Computed values

Q: What does rSCAN give for orthorhombic CoNi3Si4 in No. 26 (-1.5% (001) biaxial strain)?
A: The density of states within about 0.4 eV of the Fermi level is 0.264 states/eV per atom.

Task: estimate the DFT (r2SCAN) result for Mg6Pd8BiAs in P2/m.
Answer: density of states within about 0.4 eV of the Fermi level 0.314 states/eV per atom

Task: estimate the PBEsol+D3 result for tetragonal MgAu4P2 in No. 136.
Answer: density of states within about 0.4 eV of the Fermi level 0.184 states/eV per atom

Task: estimate the DFT (r2SCAN) result for monoclinic Cu3AsS3Se in No. 8.
Answer: density of states within about 0.4 eV of the Fermi level 0.216 states/eV per atom

Q: What does v2-sregTM give for CaPd4O8 in R-3m?
A: The density of states within about 0.4 eV of the Fermi level is 0.743 states/eV per atom.

Q: What does DFT-LDA give for monoclinic Ta3NiO8 in No. 8?
A: The density of states within about 0.4 eV of the Fermi level is 0.262 states/eV per atom, the spin polarisation near the Fermi level is -63.04 % and the largest spin moment on one atom is 1.409 μB.

Task: estimate the optB88-vdW result for W2Mo2NbCrC6 in Cm (-3.6% biaxial strain in the (001) plane).
Answer: density of states within about 0.4 eV of the Fermi level 0.340 states/eV per atom

Q: What does DFT (r2SCAN) give for tetragonal La2RhIn8 in No. 123 (shear strain of +0.75% between the [001] and [110] directions)?
A: The density of states within about 0.4 eV of the Fermi level is 0.395 states/eV per atom, the energy relative to the unstrained cell is 0.168 meV/atom and the shear stress is 0.266 GPa.

Q: What does DFT (PBEsol) give for pyrochlore Y2V2O7 (+1.5% (111) biaxial strain)?
A: The density of states within about 0.4 eV of the Fermi level is 0.476 states/eV per atom, the spin polarisation near the Fermi level is 98.08 %, the largest spin moment on one atom is 0.868 μB, the energy relative to the unstrained cell is 4.838 meV/atom and the mean in-plane stress, positive in tension is 4.743 GPa.

Q: What does DFT (r2SCAN) give for trigonal TiWS2Se2 in No. 164 (biaxially strained by +1% in the (0001) plane, cell otherwise fixed)?
A: The density of states within about 0.4 eV of the Fermi level is 0.267 states/eV per atom.

Q: What does hybrid DFT (HSE06) give for Pd2Cu13 in P-1 (+1.5% biaxial strain in the (001) plane)?
A: The density of states within about 0.4 eV of the Fermi level is 0.243 states/eV per atom.

Task: estimate the DFT (PBEsol) result for trigonal Pb3TaZr2O9 in No. 164.
Answer: density of states within about 0.4 eV of the Fermi level 0.311 states/eV per atom

Q: What does AM05 give for tetragonal AuZnAs in No. 129 (remark: doubtful)?
A: The density of states within about 0.4 eV of the Fermi level is 0.384 states/eV per atom.

Q: What does DFT (PBEsol) give for hexagonal LuCo3CuC in No. 191 (uniaxial [0001] strain of +1.6%)?
A: The density of states within about 0.4 eV of the Fermi level is 1.008 states/eV per atom, the energy relative to the unstrained cell is 2.784 meV/atom and the uniaxial stress, positive in tension is 4.819 GPa.

Q: What does DFT (r2SCAN) give for monoclinic Cr2TaMoC4 in No. 8?
A: The density of states within about 0.4 eV of the Fermi level is 0.520 states/eV per atom and the energy relative to the Pmm2 order with 44% unlike pairs is -9.471 meV/atom.

Q: What does DFT (PBEsol) give for Ru2Ag2Co in R3m (spins parallel)?
A: The density of states within about 0.4 eV of the Fermi level is 0.951 states/eV per atom, the spin polarisation near the Fermi level is -18.89 % and the largest spin moment on one atom is 1.503 μB.